Computed values

| Formula | System | Theory | Remark | Result |
|---|---|---|---|---|
| CsCl-type RhAl(110) / 4 atomic planes of bcc Ta(110) / CsCl-type RhAl(110) junction | stack listed bottom to top, 4:6:4 surface unit cells, maximum strain 2.7%, twist between close-packed rows of successive crystals 16° then 16° | PBEsol + Landauer transport | the same calculation in r2SCAN missed its lab check on sharp joins of pure metals; an idealized interface | resistance–area product (RA) 6.58 fΩ m²; average reflection probability R 74.4 %; ballistic Landauer conductance per unit area 0.1131 ×10¹⁵ S/m² |
| the fcc Cu(111) / about 15 Å of melt-quenched TiN / fcc Cu(111) junction | the lowest in energy of 3 small samples, listed from the bottom up, close-packed rows parallel, the two leads twinned | LAK + Landauer transport | the same calculation in r2SCAN missed its lab check on sharp joins of pure metals; a learned potential made the glass; the film is partly ordered | resistance–area product (RA) 5.03 fΩ m²; average reflection probability R 84.9 %; ballistic Landauer conductance per unit area 0.1688 ×10¹⁵ S/m² |
| Σ41 (540)[001] symmetric tilt grain boundary in bcc W | - | LAK + Landauer transport | the same calculation in r2SCAN missed its lab check | resistance–area product (RA) 1.11 fΩ m²; average reflection probability R 44.0 %; ballistic Landauer conductance per unit area 0.3969 ×10¹⁵ S/m² |
| asymmetric 48.9° grain boundary (1 -4 0)/(-10 -2 7) (Σ51) in L12 Al3Li | - | r2SCAN + Landauer transport | this method missed its lab check on pure metals' clean boundaries; a form of nearly equal energy has another resistance | resistance–area product (RA) 0.904 fΩ m²; average reflection probability R for electrons incident from the (1 -4 0) grain 45.3 %; average reflection probability R for electrons incident from the (-10 -2 7) grain 45.6 %; ballistic Landauer conductance per unit area 0.5028 ×10¹⁵ S/m² |
| the fcc Cu(111) / C2/m Al8Mo3(010) junction | listed from the bottom up, matched at 16:1 surface cells, strained by up to 2.9%, each crystal's close-packed rows turned from the last one's by 1° | PBEsol + Landauer transport | the same calculation in r2SCAN missed its lab check on sharp joins of pure metals; an idealized interface; sensitive to the cell, as the crystal has few channels | resistance–area product (RA) 25.4 fΩ m²; mean electron reflection probability for incidence from the lower Cu 97.6 %; average electron reflection probability on incidence from the upper Al8Mo3 36.4 %; ballistic Landauer conductance per unit area 0.02639 ×10¹⁵ S/m² |
| (22-43)[1-100] symmetric tilt GB in hcp Re | - | PBEsol + Landauer transport | the same calculation in r2SCAN missed its lab check | resistance–area product (RA) 0.945 fΩ m²; average reflection probability R 53.6 %; ballistic Landauer conductance per unit area 0.5675 ×10¹⁵ S/m² |
| Σ75 (7-51)[11-2] symmetric tilt grain boundary in fluorite NiSi2 | - | r2SCAN + Landauer transport | this method missed its lab check on pure metals' clean boundaries; a lower structure may exist; may depend on the cell's size; may not be converged | resistance–area product (RA) 3.33 fΩ m²; average reflection probability R 64.4 %; ballistic Landauer conductance per unit area 0.1933 ×10¹⁵ S/m² |
| bcc Mo(110) / 3 atomic planes of N-terminated rock-salt TiN(111) / hcp Ru(0001) junction | stack listed bottom to top, 14:12:15 surface unit cells, maximum strain 3.8%, twist between close-packed rows of successive crystals 0° then 19° | r2SCAN + Landauer transport | this method missed its lab check on sharp joins of pure metals; an idealized interface | resistance–area product (RA) 3.22 fΩ m²; mean electron reflection probability for incidence from the lower Mo 78.9 %; mean reflection coefficient for electrons arriving from the top Ru layer 84.9 %; ballistic Landauer conductance per unit area 0.2539 ×10¹⁵ S/m² |
| asymmetric 43.1° grain boundary (3 -15 5)/(13 -9 3) (Σ37) in fcc Cu | - | PBEsol + Landauer transport | the same calculation in r2SCAN missed its lab check | resistance–area product (RA) 0.205 fΩ m²; average reflection probability R for electrons incident from the (3 -15 5) grain 18.4 %; average reflection probability R for electrons incident from the (13 -9 3) grain 19.6 %; ballistic Landauer conductance per unit area 0.9278 ×10¹⁵ S/m² |
| (30-31)[1-210] symmetric tilt GB in hcp Zr | - | r2SCAN + Landauer transport | this method missed its lab check; a lower structure may exist; may depend on the cell's size | resistance–area product (RA) 2.14 fΩ m²; average reflection probability R 50.8 %; ballistic Landauer conductance per unit area 0.2369 ×10¹⁵ S/m² |
| asymmetric 48.9° grain boundary (1 -4 0)/(-10 -2 7) (Σ51) in fluorite CoSi2 | - | PBEsol + Landauer transport | the same calculation in r2SCAN missed its lab check on pure metals' clean boundaries; a form of nearly equal energy has another resistance | resistance–area product (RA) 2.77 fΩ m²; average reflection probability R for electrons incident from the (1 -4 0) grain 68.9 %; average reflection probability R for electrons incident from the (-10 -2 7) grain 69.2 %; ballistic Landauer conductance per unit area 0.2494 ×10¹⁵ S/m² |
| asymmetric 52.2° grain boundary (3 -4 0)/(2 -11 10) (Σ75) in fcc Ir | - | LAK + Landauer transport | the same calculation in r2SCAN missed its lab check | resistance–area product (RA) 0.616 fΩ m²; average reflection probability R for electrons incident from the (3 -4 0) grain 55.4 %; average reflection probability R for electrons incident from the (2 -11 10) grain 54.7 %; ballistic Landauer conductance per unit area 0.8941 ×10¹⁵ S/m² |
| Σ3 (112)[1-10] symmetric tilt grain boundary in rock-salt ZrN | - | PBEsol + Landauer transport | the same calculation in r2SCAN missed its lab check on pure metals' clean boundaries | resistance–area product (RA) 1.47 fΩ m²; average reflection probability R 62.7 %; ballistic Landauer conductance per unit area 0.4263 ×10¹⁵ S/m² |
| Σ5 (001) twist grain boundary in bcc Mo | - | LAK + Landauer transport | the same calculation in r2SCAN missed its lab check | resistance–area product (RA) 1.19 fΩ m²; average reflection probability R 58.6 %; ballistic Landauer conductance per unit area 0.4942 ×10¹⁵ S/m² |
| asymmetric Σ3 [1-10] tilt grain boundary with (7 7 -11)/(-5 -5 13) boundary planes in fcc Rh | - | PBEsol + Landauer transport | the same calculation in r2SCAN missed its lab check | resistance–area product (RA) 0.438 fΩ m²; average reflection probability R for electrons incident from the (7 7 -11) grain 49.1 %; average reflection probability R for electrons incident from the (-5 -5 13) grain 51.0 %; ballistic Landauer conductance per unit area 1.144 ×10¹⁵ S/m² |
| the asymmetric 92° grain boundary (1 1 1)/(-1 5 -4) in C49 ZrSi2 | - | PBEsol + Landauer transport | the same calculation in r2SCAN missed its lab check on pure metals' clean boundaries; a lower structure may exist | resistance–area product (RA) 4.58 fΩ m²; average reflection probability R for electrons incident from the (1 1 1) grain 60.1 %; average reflection probability R for electrons incident from the (-1 5 -4) grain 63.6 %; ballistic Landauer conductance per unit area 0.1351 ×10¹⁵ S/m² |